Relaxed structures from a DFT study of Pt at the coincidence interface of Mo(110) with bcc Ta(110)

They can include metastable forms and reference structures, such as a clean host or a free molecule. Learned potentials proposed many of the starting structures, and made any amorphous part.

A periodic cell (Mo54PtTa32), relaxed in r2SCAN with the first 17 atoms held:
87
Lattice="8.1857 0 0 -2.7286 7.7175 0 -0.6268 1.2572 22.9193" pbc="T T T"
Ta 3.364 1.287 19.558
Ta 6.138 2.074 19.581
Ta 0.764 3.126 19.567
Ta 3.575 4.18 19.581
Ta -1.836 4.964 19.558
Ta 0.819 6.128 19.581
Ta 3.491 6.987 19.611
Ta -2.021 7.843 19.581
Mo 5.173 5.881 21.932
Mo 1.683 8.348 21.932
Mo 3.439 3.192 22.01
Mo 6.141 3.328 22.01
Mo -0.281 5.822 22.01
Mo 2.494 5.797 21.977
Mo -1.053 8.415 22.01
Mo 4.36 8.436 21.977
Mo 0.693 3.268 22.154
Mo 0.413 0.712 1.312
Mo 3.179 0.685 1.3
Mo 5.886 0.711 1.311
Mo -0.535 3.314 1.301
Mo 2.233 3.283 1.311
Mo 4.95 3.291 1.319
Mo 1.331 5.845 1.313
Mo -1.415 5.867 1.313
Mo 4.053 5.858 1.287
Mo 1.321 1.995 3.521
Mo 4.051 1.996 3.524
Mo 6.778 1.992 3.526
Mo 0.413 4.57 3.524
Mo 3.139 4.567 3.531
Mo 5.862 4.57 3.525
Mo -0.498 7.139 3.52
Mo 2.235 7.137 3.525
Mo 4.96 7.139 3.532
Mo 0.408 0.703 5.756
Mo 3.137 0.701 5.761
Mo 5.866 0.702 5.759
Mo -0.501 3.278 5.758
Mo 2.226 3.277 5.76
Mo 4.955 3.274 5.759
Mo -1.41 5.848 5.765
Mo 1.32 5.849 5.756
Mo 4.046 5.851 5.757
Mo 1.309 1.992 7.995
Mo 4.039 1.978 7.973
Mo 6.777 1.982 7.987
Mo 0.404 4.56 7.989
Mo 3.13 4.561 7.989
Mo 5.863 4.56 7.98
Mo -0.497 7.138 7.964
Mo 2.233 7.126 7.995
Mo 4.957 7.13 7.99
Mo 4.934 3.243 10.138
Mo 0.419 0.679 10.205
Mo 3.135 0.702 10.202
Mo 5.876 0.692 10.21
Mo -0.512 3.268 10.208
Mo 2.213 3.28 10.209
Mo -1.413 5.842 10.173
Mo 1.292 5.848 10.207
Mo 4.042 5.833 10.208
Pt 5.802 4.468 12.422
Ta 6.909 1.919 12.512
Ta 1.419 1.983 12.535
Ta 4.146 2.13 12.457
Ta 0.285 4.543 12.536
Ta 3.03 4.667 12.516
Ta 4.984 7.01 12.524
Ta 2.188 7.227 12.53
Ta -0.509 7.119 12.567
Ta 3.409 1.105 14.943
Ta -1.855 5.192 14.942
Ta 6.081 2.204 15.041
Ta 0.751 3.161 15.045
Ta 3.589 4 15.046
Ta 0.888 5.984 14.967
Ta 3.533 6.986 15.031
Ta -2.05 8.036 14.967
Ta 7.554 1.205 17.29
Ta 2.1 2.161 17.29
Ta 4.87 3.136 17.258
Ta -0.57 4.104 17.274
Ta 2.166 5.06 17.298
Ta 4.893 6.035 17.272
Ta -0.594 6.984 17.272
Ta 2.111 7.943 17.275

A periodic cell (Mo54PtTa32), relaxed in r2SCAN with the first 17 atoms held:
87
Lattice="8.1857 0 0 -2.7286 7.7175 0 -0.6268 1.2572 22.9193" pbc="T T T"
Ta 3.364 1.287 19.558
Ta 6.138 2.074 19.581
Ta 0.764 3.126 19.567
Ta 3.575 4.18 19.581
Ta -1.836 4.964 19.558
Ta 0.819 6.128 19.581
Ta 3.491 6.987 19.611
Ta -2.021 7.843 19.581
Mo 5.173 5.881 21.932
Mo 1.683 8.348 21.932
Mo 3.439 3.192 22.01
Mo 6.141 3.328 22.01
Mo -0.281 5.822 22.01
Mo 2.494 5.797 21.977
Mo -1.053 8.415 22.01
Mo 4.36 8.436 21.977
Mo 0.693 3.268 22.154
Mo 0.416 0.718 1.31
Mo 3.181 0.691 1.301
Mo 5.886 0.719 1.311
Mo -0.536 3.321 1.303
Mo 2.233 3.29 1.312
Mo 4.95 3.3 1.318
Mo -1.414 5.875 1.316
Mo 1.333 5.853 1.313
Mo 4.055 5.865 1.291
Mo 1.322 2.006 3.522
Mo 4.052 2.008 3.524
Mo 6.78 2.003 3.526
Mo 0.414 4.581 3.526
Mo 3.14 4.579 3.532
Mo 5.864 4.58 3.527
Mo -0.499 7.149 3.522
Mo 2.234 7.148 3.528
Mo 4.958 7.152 3.531
Mo 5.866 0.723 5.75
Mo -0.504 3.291 5.749
Mo 0.414 0.715 5.772
Mo 3.138 0.72 5.762
Mo 2.229 3.292 5.757
Mo 4.952 3.297 5.769
Mo -1.41 5.868 5.759
Mo 1.322 5.864 5.76
Mo 4.049 5.866 5.755
Mo 1.315 2.009 7.984
Mo 4.038 2.002 7.983
Mo 6.772 2.007 7.996
Mo 0.396 4.566 7.952
Mo 3.112 4.594 8.01
Mo 5.865 4.586 7.987
Mo -0.472 7.134 7.997
Mo 2.24 7.164 7.956
Mo 4.957 7.152 7.985
Mo 0.426 0.697 10.183
Mo 3.123 0.75 10.173
Mo 5.852 0.696 10.194
Mo -0.486 3.31 10.19
Mo 2.22 3.272 10.185
Mo 4.95 3.309 10.198
Mo -1.45 5.865 10.167
Mo 4.051 5.868 10.18
Pt 1.284 5.883 10.349
Ta 6.876 1.939 12.458
Ta 1.392 1.987 12.534
Ta 4.091 2.116 12.462
Mo 5.75 4.472 12.451
Ta 3.002 4.682 12.469
Ta 4.983 7.028 12.489
Ta 0.217 4.527 12.551
Ta -0.502 7.126 12.559
Ta 2.204 7.287 12.586
Ta -1.845 5.193 14.938
Ta 3.414 1.085 14.977
Ta 6.076 2.199 15.02
Ta 3.602 3.971 15.016
Ta 0.918 5.974 14.964
Ta 3.569 6.929 15.026
Ta -2.038 8.046 14.959
Ta 0.745 3.154 15.051
Ta 7.556 1.196 17.284
Ta 2.1 2.154 17.295
Ta 4.864 3.117 17.264
Ta -0.573 4.093 17.273
Ta 2.171 5.05 17.289
Ta 4.895 6.021 17.27
Ta -0.588 6.978 17.275
Ta 2.116 7.93 17.283

A periodic cell (Mo54PtTa32), relaxed in r2SCAN with the first 17 atoms held:
87
Lattice="8.1857 0 0 -2.7286 7.7175 0 -0.6268 1.2572 22.9193" pbc="T T T"
Ta 3.364 1.287 19.558
Ta 6.138 2.074 19.581
Ta 0.764 3.126 19.567
Ta 3.575 4.18 19.581
Ta -1.836 4.964 19.558
Ta 0.819 6.128 19.581
Ta 3.491 6.987 19.611
Ta -2.021 7.843 19.581
Mo 5.173 5.881 21.932
Mo 1.683 8.348 21.932
Mo 3.439 3.192 22.01
Mo 6.141 3.328 22.01
Mo -0.281 5.822 22.01
Mo 2.494 5.797 21.977
Mo -1.053 8.415 22.01
Mo 4.36 8.436 21.977
Mo 0.693 3.268 22.154
Mo 0.419 0.715 1.312
Mo 3.184 0.688 1.301
Mo 5.89 0.712 1.312
Mo -0.531 3.317 1.305
Mo 2.239 3.286 1.311
Mo 4.957 3.293 1.318
Mo 1.334 5.85 1.311
Mo -1.41 5.871 1.316
Mo 4.058 5.859 1.289
Mo 1.331 1.997 3.524
Mo 4.058 2.001 3.523
Mo 6.787 1.997 3.527
Mo 0.424 4.574 3.524
Mo 3.148 4.572 3.531
Mo 5.869 4.574 3.528
Mo -0.49 7.141 3.522
Mo 2.244 7.141 3.525
Mo 4.968 7.144 3.534
Mo 2.244 3.286 5.749
Mo 4.059 5.852 5.749
Mo 0.42 0.711 5.761
Mo 3.153 0.707 5.763
Mo 5.876 0.71 5.757
Mo -0.49 3.285 5.755
Mo 4.975 3.277 5.77
Mo -1.395 5.855 5.761
Mo 1.328 5.859 5.771
Mo 1.34 2.01 7.954
Mo 4.06 1.985 7.983
Mo 6.811 1.976 8.009
Mo 0.421 4.566 7.983
Mo 3.15 4.562 7.997
Mo 5.885 4.571 7.987
Mo 2.245 7.136 7.985
Mo 4.962 7.125 7.954
Mo -0.511 7.162 7.998
Mo 3.186 0.705 10.173
Mo 5.864 0.696 10.184
Mo -0.486 3.29 10.179
Mo 2.221 3.259 10.195
Mo 4.985 3.281 10.197
Mo -1.382 5.816 10.169
Mo 1.304 5.86 10.186
Mo 4.07 5.87 10.19
Pt 0.456 0.687 10.343
Mo 5.814 4.424 12.449
Ta 6.932 1.901 12.461
Ta 4.151 2.074 12.462
Ta 0.295 4.544 12.505
Ta 3.052 4.64 12.464
Ta 4.991 6.945 12.539
Ta 2.202 7.205 12.531
Ta 1.467 2.012 12.59
Ta -0.504 7.124 12.56
Ta -1.852 5.196 14.936
Ta 3.401 1.096 14.978
Ta 6.067 2.2 15.011
Ta 0.71 3.169 15.043
Ta 3.6 3.985 15.025
Ta 0.899 5.992 14.961
Ta 3.536 6.967 15.036
Ta -2.063 8.056 14.965
Ta 7.547 1.203 17.284
Ta 2.095 2.161 17.296
Ta 4.861 3.122 17.264
Ta -0.579 4.098 17.27
Ta 2.166 5.058 17.29
Ta 4.891 6.026 17.272
Ta -0.598 6.985 17.274
Ta 2.109 7.936 17.282

A periodic cell (Mo54PtTa32), relaxed in r2SCAN with the first 17 atoms held:
87
Lattice="8.1857 0 0 -2.7286 7.7175 0 -0.6268 1.2572 22.9193" pbc="T T T"
Ta 3.364 1.287 19.558
Ta 6.138 2.074 19.581
Ta 0.764 3.126 19.567
Ta 3.575 4.18 19.581
Ta -1.836 4.964 19.558
Ta 0.819 6.128 19.581
Ta 3.491 6.987 19.611
Ta -2.021 7.843 19.581
Mo 5.173 5.881 21.932
Mo 1.683 8.348 21.932
Mo 3.439 3.192 22.01
Mo 6.141 3.328 22.01
Mo -0.281 5.822 22.01
Mo 2.494 5.797 21.977
Mo -1.053 8.415 22.01
Mo 4.36 8.436 21.977
Mo 0.693 3.268 22.154
Mo 0.411 0.716 1.311
Mo 3.177 0.686 1.299
Mo 5.882 0.713 1.312
Mo -0.541 3.318 1.3
Mo 2.229 3.286 1.31
Mo 4.947 3.294 1.321
Mo 1.328 5.848 1.313
Mo -1.419 5.87 1.314
Mo 4.049 5.86 1.289
Mo 1.316 1.999 3.523
Mo 4.043 2.002 3.522
Mo 6.773 1.997 3.524
Mo 0.407 4.575 3.522
Mo 3.133 4.574 3.53
Mo 5.855 4.574 3.528
Mo -0.506 7.143 3.518
Mo 2.228 7.142 3.527
Mo 4.953 7.144 3.531
Mo 0.4 0.714 5.748
Mo 2.214 3.28 5.748
Mo 3.136 0.704 5.773
Mo 5.853 0.71 5.755
Mo -0.519 3.291 5.769
Mo 4.947 3.282 5.753
Mo -1.418 5.857 5.759
Mo 1.31 5.856 5.756
Mo 4.036 5.854 5.757
Mo 3.106 4.544 7.947
Mo 4.96 7.158 7.944
Mo 1.302 1.995 7.988
Mo 4.025 1.991 7.976
Mo 6.758 1.993 7.985
Mo 0.39 4.573 7.983
Mo 5.828 4.587 8.013
Mo -0.511 7.141 7.971
Mo 2.241 7.119 8.011
Mo 0.391 0.667 10.19
Mo 3.115 0.702 10.183
Mo 5.834 0.73 10.178
Mo 4.948 3.249 10.196
Mo -0.52 3.275 10.178
Mo 2.209 3.304 10.198
Mo -1.405 5.84 10.184
Mo 1.246 5.864 10.192
Pt 4.012 5.85 10.267
Mo 5.722 4.483 12.418
Ta 6.849 1.938 12.452
Ta 1.373 1.977 12.524
Ta 4.077 2.088 12.46
Ta 0.209 4.533 12.523
Ta 2.942 4.634 12.547
Ta 4.986 7.038 12.535
Ta 2.177 7.221 12.52
Ta -0.523 7.125 12.58
Ta -1.836 5.197 14.919
Ta 3.421 1.083 14.971
Ta 6.103 2.199 15.026
Ta 0.771 3.17 15.037
Ta 3.637 3.977 15.049
Ta 0.919 5.975 14.967
Ta 3.551 6.949 15.014
Ta -2.049 8.058 14.988
Ta 7.555 1.201 17.293
Ta 2.103 2.158 17.291
Ta 4.876 3.12 17.264
Ta -0.566 4.096 17.27
Ta 2.174 5.057 17.296
Ta 4.901 6.028 17.269
Ta -0.585 6.981 17.276
Ta 2.123 7.933 17.277

A periodic cell (Mo54PtTa32), relaxed in r2SCAN with the first 17 atoms held:
87
Lattice="8.1857 0 0 -2.7286 7.7175 0 -0.6268 1.2572 22.9193" pbc="T T T"
Ta 3.364 1.287 19.558
Ta 6.138 2.074 19.581
Ta 0.764 3.126 19.567
Ta 3.575 4.18 19.581
Ta -1.836 4.964 19.558
Ta 0.819 6.128 19.581
Ta 3.491 6.987 19.611
Ta -2.021 7.843 19.581
Mo 5.173 5.881 21.932
Mo 1.683 8.348 21.932
Mo 3.439 3.192 22.01
Mo 6.141 3.328 22.01
Mo -0.281 5.822 22.01
Mo 2.494 5.797 21.977
Mo -1.053 8.415 22.01
Mo 4.36 8.436 21.977
Mo 0.693 3.268 22.154
Mo 0.416 0.711 1.312
Mo 3.181 0.684 1.296
Mo 5.888 0.707 1.31
Mo -0.533 3.312 1.303
Mo 2.236 3.282 1.311
Mo 4.952 3.289 1.321
Mo 1.334 5.844 1.312
Mo -1.413 5.866 1.314
Mo 4.057 5.855 1.287
Mo 1.327 1.99 3.523
Mo 4.057 1.993 3.521
Mo 6.785 1.989 3.524
Mo 0.416 4.565 3.524
Mo 3.142 4.565 3.529
Mo 5.866 4.566 3.528
Mo -0.493 7.134 3.517
Mo 2.239 7.134 3.526
Mo 4.963 7.136 3.53
Mo 5.871 0.692 5.747
Mo 1.328 5.848 5.746
Mo 0.415 0.698 5.756
Mo 3.138 0.703 5.773
Mo -0.497 3.271 5.758
Mo 2.237 3.271 5.755
Mo 4.962 3.272 5.752
Mo -1.403 5.846 5.758
Mo 4.061 5.839 5.769
Mo 6.765 1.958 7.946
Mo 0.425 4.575 7.942
Mo 1.297 2 8.012
Mo 4.053 1.971 7.976
Mo 3.143 4.548 7.986
Mo 5.897 4.536 8.013
Mo -0.493 7.127 7.969
Mo 2.236 7.123 7.986
Mo 4.968 7.124 7.983
Mo 0.443 0.644 10.189
Mo 3.14 0.684 10.181
Mo 5.896 0.698 10.197
Mo 2.262 3.255 10.176
Mo 4.93 3.265 10.195
Mo 1.285 5.819 10.191
Mo 4.046 5.831 10.177
Mo -1.419 5.851 10.181
Pt -0.488 3.249 10.271
Mo 5.832 4.405 12.417
Ta 6.906 1.83 12.541
Ta 1.415 1.97 12.524
Ta 4.128 2.056 12.459
Ta 0.303 4.553 12.548
Ta 3.06 4.619 12.456
Ta 4.999 6.941 12.508
Ta 2.197 7.187 12.517
Ta -0.5 7.109 12.579
Ta -1.847 5.213 14.916
Ta 3.395 1.108 14.972
Ta 6.062 2.246 15.045
Ta 0.732 3.166 15.03
Ta 3.593 4.017 15.029
Ta 0.916 5.994 14.988
Ta 3.544 7.001 15.018
Ta -2.062 8.064 14.965
Ta 7.552 1.208 17.289
Ta 2.095 2.169 17.292
Ta 4.859 3.135 17.263
Ta -0.572 4.108 17.268
Ta 2.169 5.062 17.3
Ta 4.89 6.037 17.267
Ta -0.597 6.992 17.276
Ta 2.112 7.944 17.277

A periodic cell (Mo54PtTa32), relaxed in r2SCAN with the first 17 atoms held:
87
Lattice="8.1857 0 0 -2.7286 7.7175 0 -0.6268 1.2572 22.9193" pbc="T T T"
Ta 3.364 1.287 19.558
Ta 6.138 2.074 19.581
Ta 0.764 3.126 19.567
Ta 3.575 4.18 19.581
Ta -1.836 4.964 19.558
Ta 0.819 6.128 19.581
Ta 3.491 6.987 19.611
Ta -2.021 7.843 19.581
Mo 5.173 5.881 21.932
Mo 1.683 8.348 21.932
Mo 3.439 3.192 22.01
Mo 6.141 3.328 22.01
Mo -0.281 5.822 22.01
Mo 2.494 5.797 21.977
Mo -1.053 8.415 22.01
Mo 4.36 8.436 21.977
Mo 0.693 3.268 22.154
Mo 0.415 0.718 1.312
Mo 3.182 0.691 1.3
Mo 5.888 0.716 1.312
Mo -0.531 3.319 1.3
Mo 2.236 3.288 1.312
Mo 4.954 3.298 1.32
Mo -1.412 5.872 1.315
Mo 1.334 5.851 1.314
Mo 4.055 5.863 1.288
Mo 1.327 2.003 3.524
Mo 4.055 2.005 3.525
Mo 6.782 2.003 3.526
Mo 0.417 4.579 3.524
Mo 3.146 4.576 3.531
Mo 5.867 4.578 3.528
Mo -0.494 7.146 3.521
Mo 2.24 7.145 3.528
Mo 4.965 7.148 3.532
Mo 0.413 0.717 5.757
Mo 3.146 0.717 5.765
Mo 5.874 0.713 5.756
Mo -0.489 3.286 5.772
Mo 2.233 3.291 5.758
Mo 4.965 3.293 5.75
Mo -1.404 5.859 5.751
Mo 1.328 5.861 5.755
Mo 4.048 5.867 5.772
Mo 4.061 2.011 7.949
Mo -0.501 7.136 7.942
Mo 1.351 1.986 8.01
Mo 6.782 2.002 7.987
Mo 0.418 4.578 7.985
Mo 3.143 4.573 7.989
Mo 5.874 4.578 7.996
Mo 2.212 7.166 8.01
Mo 4.966 7.151 7.986
Mo 0.405 0.7 10.176
Mo 5.91 0.707 10.19
Mo -0.48 3.28 10.184
Mo 2.216 3.32 10.19
Mo 4.957 3.28 10.207
Mo 1.312 5.843 10.179
Mo -1.392 5.874 10.185
Mo 4.039 5.87 10.184
Pt 3.144 0.714 10.33
Mo 5.805 4.48 12.437
Ta 6.911 1.945 12.485
Ta 1.43 1.981 12.526
Ta 4.146 2.129 12.505
Ta 0.291 4.548 12.501
Ta 3.049 4.675 12.49
Ta 4.988 7.022 12.487
Ta 2.185 7.239 12.522
Ta -0.521 7.1 12.619
Ta -1.859 5.176 14.941
Ta 3.406 1.092 14.976
Ta 6.074 2.175 15.044
Ta 0.72 3.158 15.022
Ta 3.577 3.976 15.049
Ta 0.899 5.981 14.966
Ta 3.55 6.944 15.006
Ta -2.049 8.04 14.966
Ta 7.553 1.192 17.286
Ta 2.093 2.156 17.292
Ta 4.858 3.113 17.272
Ta -0.578 4.086 17.267
Ta 2.162 5.055 17.293
Ta 4.884 6.02 17.266
Ta -0.598 6.976 17.276
Ta 2.113 7.927 17.279

A periodic cell (Mo54PtTa32), relaxed in r2SCAN with the first 17 atoms held:
87
Lattice="8.1857 0 0 -2.7286 7.7175 0 -0.6268 1.2572 22.9193" pbc="T T T"
Ta 3.364 1.287 19.558
Ta 6.138 2.074 19.581
Ta 0.764 3.126 19.567
Ta 3.575 4.18 19.581
Ta -1.836 4.964 19.558
Ta 0.819 6.128 19.581
Ta 3.491 6.987 19.611
Ta -2.021 7.843 19.581
Mo 5.173 5.881 21.932
Mo 1.683 8.348 21.932
Mo 3.439 3.192 22.01
Mo 6.141 3.328 22.01
Mo -0.281 5.822 22.01
Mo 2.494 5.797 21.977
Mo -1.053 8.415 22.01
Mo 4.36 8.436 21.977
Mo 0.693 3.268 22.154
Mo 0.419 0.721 1.312
Mo 3.184 0.692 1.299
Mo 5.891 0.718 1.307
Mo -0.531 3.323 1.303
Mo 2.236 3.29 1.31
Mo 4.954 3.299 1.317
Mo -1.411 5.875 1.311
Mo 1.336 5.853 1.309
Mo 4.058 5.865 1.291
Mo 1.331 2.007 3.524
Mo 4.061 2.01 3.519
Mo 6.785 2.005 3.521
Mo 0.419 4.584 3.521
Mo 3.151 4.587 3.516
Mo 5.878 4.577 3.54
Mo -0.491 7.149 3.516
Mo 4.963 7.146 3.518
Mo 2.235 7.156 3.538
Mo 0.403 0.701 5.71
Mo 2.255 3.319 5.709
Mo 3.13 0.734 5.792
Mo 5.878 0.719 5.753
Mo -0.47 3.282 5.79
Mo 4.966 3.293 5.753
Mo -1.398 5.869 5.758
Mo 1.333 5.866 5.753
Mo 4.059 5.868 5.759
Pt 1.327 2.017 7.987
Mo 4.095 2.008 7.974
Mo 6.745 2.002 7.981
Mo 0.411 4.621 7.983
Mo 3.138 4.563 7.983
Mo 5.882 4.585 7.99
Mo -0.477 7.122 7.963
Mo 2.239 7.153 7.985
Mo 4.983 7.171 7.979
Mo 0.429 0.678 10.223
Mo 3.128 0.741 10.158
Mo 5.884 0.715 10.194
Mo -0.449 3.267 10.155
Mo 2.253 3.316 10.235
Mo 4.975 3.303 10.205
Mo -1.402 5.866 10.188
Mo 1.309 5.875 10.192
Mo 4.046 5.874 10.194
Mo 5.82 4.467 12.421
Ta 6.912 1.94 12.472
Ta 1.428 1.996 12.542
Ta 4.128 2.102 12.468
Ta 0.3 4.559 12.495
Ta 3.058 4.676 12.524
Ta 4.991 7.018 12.522
Ta 2.196 7.241 12.525
Ta -0.502 7.134 12.569
Ta -1.852 5.185 14.929
Ta 3.404 1.086 14.976
Ta 6.07 2.175 15.03
Ta 0.709 3.166 15.031
Ta 0.906 5.981 14.966
Ta 3.548 6.93 15.024
Ta -2.054 8.051 14.974
Ta 3.592 3.965 15.055
Ta 7.548 1.194 17.289
Ta 2.091 2.156 17.293
Ta 4.863 3.112 17.269
Ta -0.579 4.091 17.268
Ta 2.162 5.053 17.298
Ta 4.89 6.019 17.27
Ta -0.597 6.978 17.274
Ta 2.111 7.927 17.282

A slab (Mo54PtTa32), relaxed in r2SCAN with the first 17 atoms held:
87
Lattice="8.1857 0 0 -2.7286 7.7175 0 0 0 35.09" pbc="T T F"
Ta 0.708 0.125 13.314
Ta 3.364 1.287 13.292
Ta 6.138 2.074 13.314
Ta 0.764 3.126 13.301
Ta 3.575 4.18 13.314
Ta 6.35 4.964 13.292
Ta 0.819 6.128 13.314
Ta 3.491 6.987 13.344
Mo 4.412 0.63 15.666
Mo 1.676 0.697 15.743
Mo 7.089 0.718 15.71
Mo 3.439 3.192 15.743
Mo 6.141 3.328 15.743
Mo -0.281 5.822 15.743
Mo 2.494 5.797 15.71
Mo 5.173 5.881 15.666
Mo 0.693 3.268 15.888
Pt 6.227 5.049 4.684
Ta 4.904 3.165 6.429
Ta -0.628 6.922 6.429
Ta 4.85 0.23 6.493
Ta 7.598 1.189 6.503
Ta 2.166 2.128 6.495
Ta -0.516 4.028 6.506
Ta 2.136 5.036 6.505
Ta 4.78 6.067 6.505
Ta 0.763 0.203 8.696
Ta 3.493 1.19 8.693
Ta 6.226 2.151 8.696
Ta 3.513 4.093 8.698
Ta 6.236 5.039 8.717
Ta 0.77 6.01 8.698
Ta 3.465 6.998 8.743
Ta 0.805 3.091 8.756
Ta 4.841 0.24 11.008
Ta 7.582 1.179 11.009
Ta 2.131 2.154 11.026
Ta 4.876 3.128 11.01
Ta -0.58 4.072 11.024
Ta 2.138 5.059 11.017
Ta 4.873 6.005 11.01
Ta -0.604 6.96 11.009
Mo 3.429 7.12 17.941
Mo 2.557 1.948 17.951
Mo -0.21 1.976 17.964
Mo 5.262 1.974 17.96
Mo 1.61 4.548 17.96
Mo -1.162 4.577 17.954
Mo 4.326 4.554 17.969
Mo -2.038 7.132 17.964
Mo 0.708 7.109 17.964
Mo 1.608 0.688 20.173
Mo 4.342 0.687 20.177
Mo 7.067 0.691 20.184
Mo 0.7 3.262 20.173
Mo 3.429 3.264 20.173
Mo 6.156 3.26 20.176
Mo -0.208 5.837 20.174
Mo 2.518 5.835 20.184
Mo 5.241 5.838 20.179
Mo -0.212 1.974 22.412
Mo 2.519 1.975 22.41
Mo 5.245 1.977 22.41
Mo -1.12 4.549 22.41
Mo 4.339 4.549 22.411
Mo 1.61 4.55 22.413
Mo -2.029 7.119 22.411
Mo 0.698 7.123 22.41
Mo 3.428 7.121 22.41
Mo 1.61 0.69 24.651
Mo 4.339 0.689 24.653
Mo 7.067 0.692 24.653
Mo 0.699 3.263 24.653
Mo 3.428 3.261 24.651
Mo 6.156 3.263 24.651
Mo -0.211 5.835 24.652
Mo 2.517 5.833 24.652
Mo 5.246 5.835 24.653
Mo -0.21 1.976 26.769
Mo 2.522 1.974 26.773
Mo 5.247 1.976 26.773
Mo 1.609 4.548 26.769
Mo 4.338 4.548 26.774
Mo -1.124 4.551 26.773
Mo -2.029 7.121 26.774
Mo 0.699 7.121 26.773
Mo 3.428 7.121 26.774

A slab (Mo54PtTa32), relaxed in r2SCAN with the first 17 atoms held:
87
Lattice="8.1857 0 0 -2.7286 7.7175 0 0 0 35.09" pbc="T T F"
Ta 0.708 0.125 13.314
Ta 3.364 1.287 13.292
Ta 6.138 2.074 13.314
Ta 0.764 3.126 13.301
Ta 3.575 4.18 13.314
Ta 6.35 4.964 13.292
Ta 0.819 6.128 13.314
Ta 3.491 6.987 13.344
Mo 4.412 0.63 15.666
Mo 1.676 0.697 15.743
Mo 7.089 0.718 15.71
Mo 3.439 3.192 15.743
Mo 6.141 3.328 15.743
Mo -0.281 5.822 15.743
Mo 2.494 5.797 15.71
Mo 5.173 5.881 15.666
Mo 0.693 3.268 15.888
Ta 4.87 0.216 6.508
Ta 7.596 1.196 6.508
Ta 2.14 2.146 6.511
Ta 4.862 3.118 6.508
Ta -0.602 4.088 6.508
Ta 2.13 5.038 6.511
Ta 4.852 6.017 6.506
Ta -0.597 6.977 6.507
Ta 0.762 0.217 8.708
Ta 3.49 1.193 8.711
Ta 6.221 2.144 8.707
Ta 0.769 3.117 8.717
Ta 3.501 4.091 8.711
Ta 6.233 5.042 8.707
Ta 0.776 6.019 8.709
Ta 3.498 6.976 8.706
Ta 4.849 0.234 11.011
Ta 7.581 1.182 11.013
Ta 2.122 2.161 11.03
Ta 4.867 3.119 11.015
Ta -0.585 4.075 11.019
Ta 2.135 5.06 11.021
Ta 4.873 6.005 11.007
Ta -0.598 6.973 11.014
Mo 3.428 7.119 17.942
Mo 2.556 1.947 17.951
Mo -0.212 1.976 17.964
Mo 5.261 1.972 17.96
Mo 1.608 4.547 17.96
Mo -1.163 4.576 17.954
Mo 4.324 4.554 17.97
Mo -2.041 7.131 17.965
Mo 0.707 7.107 17.963
Mo 1.605 0.686 20.17
Mo 4.34 0.685 20.179
Mo 7.065 0.688 20.185
Mo 0.697 3.261 20.175
Mo 3.427 3.264 20.17
Mo 6.152 3.261 20.177
Mo -0.212 5.836 20.174
Mo 2.517 5.834 20.184
Mo 5.239 5.836 20.18
Mo -0.221 1.976 22.406
Mo 2.516 1.973 22.414
Mo 5.248 1.971 22.405
Mo 4.335 4.548 22.41
Mo -1.128 4.551 22.418
Mo 1.6 4.552 22.406
Mo -2.033 7.117 22.41
Mo 0.7 7.118 22.404
Mo 3.429 7.116 22.417
Mo 1.617 0.705 24.612
Mo 4.347 0.678 24.645
Mo 3.412 3.242 24.612
Mo 0.682 3.27 24.645
Mo 7.071 0.689 24.66
Mo 6.143 3.262 24.659
Mo -0.219 5.841 24.659
Mo 2.516 5.824 24.659
Mo 5.242 5.833 24.68
Mo 2.516 1.972 26.739
Mo -0.216 1.995 26.768
Mo 5.243 1.953 26.771
Mo 1.585 4.539 26.768
Mo 4.273 4.463 26.811
Mo -1.155 4.569 26.837
Mo 0.712 7.125 26.772
Mo 3.45 7.098 26.838
Mo -1.977 7.203 26.812
Pt 5.244 5.83 28.691
